Simulation summary

Calculations on SiHCl3 adsorbed on germanium (100) surface, 2×1 dimer reconstruction, with one hydrogen atom on each dimer atom (1.28 nm² of surface per supercell) with r2SCAN+rVV10 yield a minimum interatomic distance between Si of the adsorbed molecule and H of the substrate surface of 2.93 Å.